Calculated properties

MAX-phase V2GaC, Ta incorporated on the vanadium sublattice, 6.25% Ta by hybrid DFT (HSE06) → density of states within about 0.4 eV of the Fermi level 0.400 states/eV per atom
orthorhombic Rb2LiAs (space group Cmcm), (010) facet, 20.5 Å film by DFT (r2SCAN) (remark: doubtful: so small a gap may close between the k-points) → calculated band gap 0.1 eV
monoclinic HfSn2S2Te4 (space group Cm) by r2SCAN+D3(BJ) (remark: doubtful: it includes the strain energy of another functional's geometry) → formation energy -0.6 eV/atom
trigonal TaSi2C3 (space group P3m1), (11-20) facet, 4.2 Å film by PET-OMat-S (machine-learned potential) → surface energy 1.2 J/m2
monoclinic BiGaSe3 (space group P2_1/m), (010) facet, 11.7 Å film by hybrid DFT (HSE06) → calculated band gap 2.0 eV
rhombohedral AlP3 (space group R-3m), (11-20) facet, 10.6 Å film by hybrid DFT (HSE06) → electron affinity 5.0 eV
tetragonal Zr4CoAg (space group P4/mmm), neutral interstitial Co, 24-atom cell by DFT (r2SCAN) → density of states within about 0.4 eV of the Fermi level 0.674 states/eV per atom, spin polarisation near the Fermi level 0.37 %, net spin moment of the cell 4.338 μB, largest spin moment on one atom 1.469 μB
rhombohedral Ga2Al2BAs5 (space group R3m), (11-20) facet, 3.9 Å film by WC → ionization potential 5.3 eV
tetragonal Mg2LaSi2 (space group P4/mmm), neutral Si vacancy defect, 40-atom cell by r2SCAN+SOC → density of states within about 0.4 eV of the Fermi level 0.311 states/eV per atom
Cs3KAg2Sb2 (space group Pm), neutral Sb vacancy (9-fold site), 32-atom cell by DFT (LDA) (remark: doubtful) → net spin moment of the cell 0.476 μB, largest spin moment on one atom 0.008 μB
rhombohedral KCrSeTe (space group R3m), (11-20) facet, 7.9 Å film by SevenNet-0 (machine-learned potential) → surface energy 0.3 J/m2
rhombohedral ScPt4Al3 (space group R-3m), (11-20) facet, 10.7 Å film by DFT (r2SCAN) → mean distance to the nearest neighbour 2.559 Å, distance between the film's outermost nuclei 8.588 Å, shortest distance between two atoms 2.504 Å